DFT results

With ωB97X-D3(BJ), we obtain for the reactant complex of the gas-phase protolysis RhCl(PF3)2 + (CH3)2NNH2 → Rh(CH3N(CH3)NH)(PF3)2 + HCl (singlet) a d(Rh–Cl) for the bond broken by the reaction of 2.33 Å, a MBO of the Rh–Cl bond that breaks in the reaction of 0.74, a d(H–N) for the bond broken by the reaction of 1.03 Å, a MBO of the H–N bond that breaks in the reaction of 0.92, a r_Rh–N (bond formed during the reaction) of 2.14 Å and a Rh–N Mayer BO (bond made in the reaction) of 0.44. With ωB97X-D3(BJ), we obtain for the insertion reaction RhCl3 + SiF2 → Rh(SiClF2)Cl2 in the gas phase a separation in the product of the rhodium and chlorine atoms whose bond was cleaved of 3.54 Å, a Rh–Cl Mayer bond order in the product (broken bond) of 0.05, a length of the newly formed Rh–Si bond in the product of 2.30 Å, a Mayer bond order of the new Rh-Si bond in the product of 0.97, a length of the newly formed Si–Cl bond in the product of 2.01 Å and a Mayer bond order of the new Si-Cl bond in the product of 1.25.